Calculated properties

With r²SCAN+rVV10, we obtain for the reaction Si(OH)(OtBu)3 → Si(OtBu)3* + OH* (Si(OH)(OtBu)3 = tris(tert-butoxy)(hydroxy)silane) at a full inhibitor layer of (dimethylamino)trimethylsilane (bound by SiMe3(NMe2) → SiC5H14N* + ½ H2; 2.0 per nm²) on clean W(110) surface (simulation cell cross-section 1.48 nm²) (remark: not checked against measurements; a product has no bond to the surface, and might desorb; other bonds change too) a ΔEr for forming the adsorbed products from the non-interacting reactants of -0.41 eV.
With r²SCAN+rVV10, we obtain for the reaction Hf(MeCp)2Me(OMe) → Hf(MeCp)2Me* + OMe* (Hf(MeCp)2Me(OMe) = methoxo(methyl)bis(methylcyclopentadienyl)hafnium) on (0001) face of ruthenium with atomic oxygen adsorbed in one of every four hcp hollows (2×2 periodicity) (simulation cell cross-section 1.01 nm²) (remark: crowded by its periodic images) a transition-state Bader charge of the reacting Ru atom of 0.41 e and a transition-state Bader charge of the reacting Hf atom of 2.25 e.
Calculations on HfCl4 adsorbed on a full inhibitor layer of benzoic acid (bound by PhCOOH → C7H5O2* + ½ H2; 5.4 per nm²), less one molecule per cell, on clean Cu(111) surface (simulation cell cross-section 1.48 nm²) with optB88-vdW//r²SCAN+rVV10 (remark: not checked against measurements) yield a molecular adsorption energy (negative if bound) of -0.47 eV.
Calculations on the reaction ZrCl4 → ZrCl3* + Cl* at a full inhibitor layer of aniline (bound by aniline → C6H6N* + ½ H2; 4.5 per nm²) on bare TiN(100) (1.78 nm² cell, gas at 10 Pa) with transition-state theory on optB88-vdW//r²SCAN+rVV10 (remark: not checked against measurements; from a constrained structure, not a true saddle; other bonds change too; the inhibitors move aside, over an unknown barrier; the product can fall back, so it assumes a further step that takes 1 s; the top may be a constrained point on the way into the layer; with estimated vibrations) yield a log10 of the site-normalised net rate (s⁻¹) at 150 °C, parallel reactions not considered of -15.8, a log10 of the site-normalised net rate (s⁻¹) at 250 °C, parallel reactions not considered of -15.0 and a log10 of the site-normalised net rate (s⁻¹) at 350 °C, parallel reactions not considered of -14.7.
With transition-state theory on ωB97M-V//r²SCAN+rVV10, we obtain for the reaction O-H* + HfCl4 → O-HfCl3* + HCl at a full inhibitor layer of pinacolborane (bound by HBpin + H* → BC6H12O2* + H2; 3.3 per nm²), less one molecule per cell, on amorphous HfO2 with 6.7 OH per nm² (1.19 nm² cell, gas at 10 Pa) (remark: not checked against measurements; one patch of a glass that a learned potential made; the rate leaves out the wait in a deeper state, so may be far too fast; with estimated vibrations) an Arrhenius activation energy for product desorption into the gas phase at 250 °C of 0.27 eV and a log10 of the desorption rate constant of the gaseous product in s⁻¹ at 250 °C of 11.6.
With ωB97M-V//r²SCAN+rVV10, we obtain for the reaction N-H* + Hf(NMe2)4 → N-Hf(NMe2)3* + HNMe2 (Hf(NMe2)4 = tetrakis(dimethylamido)hafnium) at a full inhibitor layer of (3-aminopropyl)triethoxysilane (bound by APTES → SiC9H22NO3* + H*; 1.7 per nm²) on amorphous Si₃N₄ with 4.3 NH₂ and 4.3 NH per 100 Å² of surface (simulation cell cross-section 1.16 nm²) (remark: not checked against measurements; an unconfirmed saddle; its edge-sharing tetrahedra may be unusually reactive; one patch of a glass that a learned potential made; the reference layer relaxed to a lower form; the slab has a lower form) a saddle-point energy relative to the isolated reactants of -0.16 eV, an activation energy from the adsorbed state of 0.92 eV and a TS energy on the inhibited surface relative to that on the uninhibited surface, each at its best site of 0.82 eV.
With HSE06-D3(BJ)//r²SCAN+rVV10, we obtain for the reaction C5H13O3Si* + H2 → C5H14O3Si + H* at a full inhibitor layer of trimethoxy(propyl)silane (bound by Si(nPr)(OMe)3 + H* → SiC5H13O2* + CH4O; 2.0 per nm²) on amorphous WO3 with 4.1 OH per nm² (a model of tungsten's native oxide) (1.46 nm² cell) (remark: r2SCAN+rVV10 missed its lab check on layers' densities and losses; one patch of a glass that a learned potential made; the adsorbed and transition states count from slightly different forms of the surface; the reference surface relaxed to a lower form) an activation energy from the adsorbed state of 2.07 eV.
Calculations on trihydrido(trimethylamine)aluminium adsorbed on amorphous SiO2 with 4.1 OH per nm² (1.45 nm² cell, gas at 10 Pa) with transition-state theory on ωB97M-V//r²SCAN+rVV10 (remark: not checked against measurements; one patch of a glass that a learned potential made; the slab has a lower form) yield a log10 of the equilibrium fractional coverage by the intact molecule at 250 °C, ignoring reactions of -2.7.